First-principles data

We ran SCAN on face-centered cubic Ir and found that its density of electronic states g(E) within roughly 0.2 eV on either side of the Fermi level is 0.769 states/eV per atom and its average vF is 8.996 10⁵ m/s. When ScZnAlO4 (space group R3m, no. 160) is calculated with PW91 (remark: doubtful), the orientationally averaged effective hole mass (harmonic average) is 1.918 m_e.